With ωB97M-V//ωB97X-D3(BJ), we obtain for the gas-phase dissociation SiMe2F⁻ → SiMe2 + F⁻ (remark: not checked against measurements) a dissociation energy at 0 K of 3.27 eV. Calculations on the gas-phase dissociation Te(SiMe3)Cl⁻ → Te(SiMe3)⁻ + Cl with ωB97M-V//ωB97X-D3(BJ) (remark: not checked against measurements) yield a dissociation energy at 0 K of 2.20 eV. Calculations on the gas-phase dissociation ZnMe(OMe)⁺ → ZnMe + OCH3⁺ (rearranged) with ωB97M-V//ωB97X-D3(BJ) (remark: not checked against measurements) yield a dissociation energy at 0 K of 1.79 eV. With ωB97M-V//ωB97X-D3(BJ), we obtain for the SeO(OH) + O⁺ dissociation channel of isolated SeO<sub>2</sub>(OH)⁺ (remark: not checked against measurements) a dissociation energy at 0 K of 5.79 eV.